Formula & Symmetry & System & Functional & Remark & Result \\
\hline
BaMgSi & Pnma & (010) surface, 9.5 Å film & rMS-RPBEl & - & surface formation energy 0.7 J/m² \\
CaLa₂Cu₂Al₇ & C2/m & neutral calcium-on-lanthanum antisite (Ca_La), 36-atom cell & hybrid DFT (HSE06) & - & mean density of states in a window of roughly ±0.4 eV centred on E_F 0.343 states/eV per atom \\
(0001) MgAg₄Al₂ surface & R-3m & 6.9 Å film & v2-sregTM & doubtful & work function 3.7 eV \\
(1 0 0) Rb₂MgHF₃ surface & Immm & 4.0 Å film & DFT (r2SCAN) & - & ionization potential 4.6 eV \\
Hf2Pt & Fd-3m & - & hybrid DFT (HSE06) & - & calculated largest energy gap near the Fermi level 0.394 eV; calculated energy separation between the highest filled and lowest empty states 0.394 eV \\
NbP₂ (niobium diphosphide) & C2/m & (0 1 0) surface plane, 9.7 Å film & DFT (r2SCAN) & - & mean nearest-neighbor separation 2.405 Å; slab thickness between the outermost nuclei 8.281 Å; minimum atomic pair distance r_min 2.156 Å \\
MgHg2S3 & Imm2 & (010) surface, 18.4 Å film & PET-MAD-S 1.6 (machine-learned potential) & - & surface formation energy 0.3 J/m² \\
Cd2ZnS2Te & P3m1 & (11-20) surface, 4.1 Å film & DFT (r2SCAN) & - & mean nearest-neighbor separation 2.419 Å; slab thickness between the outermost nuclei 3.170 Å; minimum atomic pair distance r_min 2.250 Å \\
YNbAsO & P4/nmm & neutral yttrium-on-niobium antisite (Y_Nb), 32-atom cell, from the pure elements & hybrid DFT (HSE06) & doubtful: it includes the strain energy of another functional's geometry & defect formation energy 0.7 eV \\
(1 0 0) ScRh₂Si₂ surface & I4/mmm & 3.9 Å film & DFT (LDA) & - & work function 4.7 eV \\
FeGa3 & P42/mnm & Cu substituting for Ga (3-fold site), 1 in 24 & DFT (r2SCAN) & doubtful & net spin magnetisation per cell 2 Bohr magnetons; largest on-site spin moment 1.560 Bohr magnetons \\
Au₃In & - & film with its surfaces parallel to the (001) planes, about 10 Å thick, with Sn for the outermost In & hybrid DFT (HSE06) & doubtful & mean density of states in a window of roughly ±0.2 eV centred on E_F 0.233 states/eV per atom \\
La₄PtSeS₂ & P2/m & selenium-site iodine (I_Se), 1 in 4 & hybrid DFT (HSE06) & - & energy of substitution 2.1 eV \\
Y₂Ni₄Ga₃Si & P-4m2 & neutral gallium-on-nickel antisite (Ga_Ni) (site 1 of 3), 30-atom cell & DFT (PBEsol) & - & mean density of states in a window of roughly ±0.4 eV centred on E_F 0.577 states/eV per atom \\
Sr₃Ca₃Ga₄P₈ & C2 & - & DFT (LDA) & doubtful: it includes the strain energy of another functional's geometry & energy of mixing ΔE_mix (reference states: Sr₃Ga₂P₄ and Ca₃Ga₂P₄, both in space group C2/c) 7.94 meV/atom \\
TiTa2W2Mo4 & C2/m & (001) surface, 13.4 Å film & vdW-DF3-opt2 & - & work function 4.8 eV \\